Computed values

pristine TiN(100), surface Ti atom (bonded to 5 N; 0.2 Å below the surface's top heavy atom; one of 13 alike) by RPBE ΔSCF on r2SCAN+rVV10 geometries (remark: its lab check passed, but had no case like this) -> binding energy offset of the titanium 2p3/2 photoemission peak from the substrate's own peak 0.04 eV